Crystal; Case; Theory; Remark; Pd 3d5/2 BE (vs. E_F, one-point calibration to experiment) [eV]; Pd 3d5/2 binding energy shift relative to the substrate peak [eV]; Initial-state component of the Pd 3d5/2 binding energy shift with respect to the substrate line [eV]; Final-state contribution to the Pd 3d5/2 core-level shift relative to the substrate peak [eV]
bare Pd(111); "surface Pd atom (bonded to 9 Pd, and to Si of the adsorbate; 0.1 Å above the adsorbate-free surface's top heavy atom; one of 3 alike) beside reacted SiCl4 (split into Cl3Si (on Pd) and Cl (on Pd)), coverage 0.95 per nm²"; r²SCAN ΔSCF on r²SCAN+rVV10 geometries; "its lab check passed, but had no case like this; other products may be lower"; 335.36; 0.28; -0.17; 0.45